DFT results

Task: estimate the HSE06 hybrid DFT result for the fluorine-hydrogen pair (F_O–Hᵢ) in ferroelectric orthorhombic HfO₂ (charge -1, spin 1/2, on the O site with 3 Hf at a mean 2.10 Å, about C1 symmetry, nucleus: Hf with 7 O at 2.03 to 2.26 Å, 5.88 Å from the atom with the most spin) (remark: hardly checked against measurements for such a metal; this charge is never the stable one; the electron may be partly the host's own; the orbital term is left out, and may be large; the isotropic part lacks core polarization).
Answer: isotropic hyperfine coupling constant of ¹⁷⁷Hf 23.3 MHz and ¹⁷⁷Hf dipolar HFC A_dip (A∥ = A_iso + 2A_dip) 0.43 MHz